crystal; method; remark; result
O2 incorporated substitutionally on the sulfur sublattice of a free-standing GaS monolayer; rev-vdW-DF2; "a lower bound, as the guest's own compounds aren't counted; not checked against measurements"; "formation energy when neutral (Ga-rich, with O from O2 gas) -5.14 eV; formation energy when neutral (S-rich, with O from O2 gas) -3.86 eV"
O2 on Se's site in free-standing monolayer PdSe2 (pentagonal); HSE06; "a hybrid suits the metal reservoir poorly; a lower bound, as the guest's own compounds aren't counted; not checked against measurements"; "formation energy when neutral (Se-rich, with O from O2 gas) 0.00 eV; formation energy when neutral (Pd-rich, with O from O2 gas) -0.65 eV"
NH on Se's site in free-standing monolayer 2H-MoSe2; HSE06; "a lower bound, as the guest's own compounds aren't counted; not checked against measurements"; "formation energy when neutral (Mo-rich, with N from N2 gas and H from H2 gas) -0.97 eV; formation energy when neutral (Se-rich, with N from N2 gas and H from H2 gas) 0.19 eV"
Al on S's site in free-standing monolayer 2H-MoS2; rev-vdW-DF2; "a lower bound, as the guest's own compounds aren't counted; not checked against measurements"; "formation energy when neutral (Mo-rich, with Al from fcc Al) 2.29 eV; formation energy when neutral (S-rich, with Al from fcc Al) 3.62 eV"
W-site Ta paired with a neighbouring Se vacancy in free-standing ML 2H-WSe2; HSE06; "a lower bound, as the guest's own compounds aren't counted; not checked against measurements"; "formation energy when neutral (W-rich, with Ta from bcc Ta) 1.13 eV; formation energy when neutral (Se-rich, with Ta from bcc Ta) 0.16 eV"
substitutional S on the Se site in freestanding 1T-SnSe2 monolayer; r2SCAN+rVV10; "a lower bound, as the guest's own compounds aren't counted; not checked against measurements"; "formation energy when neutral (Sn-rich, with S from α-S) -0.67 eV; formation energy when neutral (Se-rich, with S from α-S) -0.11 eV"
Se_Ga defect in a free-standing GaSe monolayer; r2SCAN+rVV10; not checked against measurements; "formation energy when neutral (from solid Se and solid Ga) 2.89 eV; formation energy when neutral (Ga-rich) 4.15 eV; formation energy when neutral (Se-rich) 1.63 eV"
substitutional F on the Se site in freestanding 1T-ZrSe2 monolayer; r2SCAN+rVV10; "depends on the cell's size; not checked against measurements"; formation energy when neutral (from F2 gas and solid Se) -2.55 eV
O_ads on the Se surface of free-standing monolayer 2H-MoSSe (Janus); HSE06; not checked against measurements; formation energy when neutral (from O2 gas) 0.57 eV
substitutional B on the Sn site in freestanding 1T-SnS2 monolayer; rev-vdW-DF2; "a lower bound, as the guest's own compounds aren't counted; not checked against measurements"; "formation energy when neutral (Sn-rich, with B from α-B) 1.85 eV; formation energy when neutral (S-rich, with B from α-B) 0.74 eV"
substitutional Hf on the Se site in freestanding 1T-HfSe2 monolayer; HSE06; "depends on the cell's size; the same atoms are lower as another defect; not checked against measurements"; "formation energy when neutral (from hcp Hf and solid Se) 5.39 eV; formation energy when neutral (Hf-rich) 3.06 eV; formation energy when neutral (Se-rich) 10.04 eV"
P on In's site in free-standing monolayer InSe; HSE06; not checked against measurements; formation energy when neutral (from black P and solid In) 2.42 eV